{"formula": "S/IrSi(011) (Si-terminated surface)", "case": "b < a < c setting, S coverage 1.3 nm⁻², lowest-energy site", "xc": "rev-vdW-DF2", "largest displacement of a host atom [Å]": 0.34, "strain energy of the host lattice [eV]": 0.40}
{"formula": "transition-state structure for H diffusing into the Cu(100) slab", "case": "15.4 hydrogen adatoms per square nanometer (9 per cell), all left on the surface but the most weakly bound, which is between its best surface site and its best buried site no deeper than 2.15 Å", "xc": "rev-vdW-DF2", "remark": "the saddle leads to a state with another adatom moved", "largest displacement of a host atom (in the cell, from all its H atoms together) [Å]": 0.81, "strain energy of the host lattice (in the cell, from all its H atoms together) [eV]": 1.03}
{"formula": "the transition state for diffusion of C into the Ni-terminated δ-Ni2Si(100) surface", "case": "axes b < a < c, 1.9 C atoms/nm², between its most stable site on the surface and that up to 2.15 Å deep", "xc": "rev-vdW-DF2", "remark": "the highest saddle may be that of a move along the surface", "largest displacement of a host atom [Å]": 0.79, "strain energy of the host lattice [eV]": 0.89}
{"formula": "subsurface F interstitial at the Si-terminated ZrSi2(021) surface", "case": "lattice axes ordered c < a < b, 1.6 F/nm², most favourable site in the 2.58–5.16 Å subsurface region", "xc": "rev-vdW-DF2", "largest displacement of a host atom [Å]": 0.95, "strain energy of the host lattice [eV]": 1.77}
{"formula": "atomic phosphorus incorporated interstitially just below the (110)-oriented Nb surface", "case": "1.6 × 10¹⁴ P atoms/cm², most stable position in the 2.15–4.3 Å depth range", "xc": "rev-vdW-DF2", "largest displacement of a host atom [Å]": 0.76, "strain energy of the host lattice [eV]": 2.53}
{"formula": "subsurface N interstitial at the Si-terminated TaSi2(10-12) surface", "case": "N coverage 9.8 atoms/nm² (10 per cell), most weakly bound atom at its most stable subsurface site within 2.15 Å of the surface, the rest staying adsorbed", "xc": "rev-vdW-DF2", "remark": "the layer reconstructs the surface, and other reconstructions may be lower; metastable, as a structure with a displaced host atom lies lower", "largest displacement of a host atom (in the cell, from all its N atoms together) [Å]": 1.44, "strain energy of the host lattice (in the cell, from all its N atoms together) [eV]": 8.13}
{"formula": "interstitial B beneath the Si-terminated (10-11) surface of hexagonal MoSi2", "case": "1.4 B atoms/nm², lowest-energy site within 2.15 Å below the surface", "xc": "rev-vdW-DF2", "largest displacement of a host atom [Å]": 0.48, "strain energy of the host lattice [eV]": 1.21}
{"formula": "interstitial F in the subsurface of Al/Co-terminated CoAl(110)", "case": "fluorine overlayer of 4.4 atoms/nm² (3 per cell), most loosely bound atom at its most stable interstitial site 2.15–4.3 Å deep, others left adsorbed", "xc": "rev-vdW-DF2", "remark": "metastable, as a structure with a displaced host atom lies over 1 eV lower", "largest displacement of a host atom (in the cell, from all its F atoms together) [Å]": 0.51, "strain energy of the host lattice (in the cell, from all its F atoms together) [eV]": 2.38}
{"formula": "the transition state for diffusion of O into the Ru(10-11) surface", "case": "the most weakly bound atom of an adsorbed layer of 10.6 O atoms/nm² (7 per cell), with the others left on the surface, between its most stable site up to 2.15 Å deep and that 2.15 to 4.3 Å deep", "xc": "rev-vdW-DF2", "largest displacement of a host atom (in the cell, from all its O atoms together) [Å]": 0.40, "strain energy of the host lattice (in the cell, from all its O atoms together) [eV]": 2.77}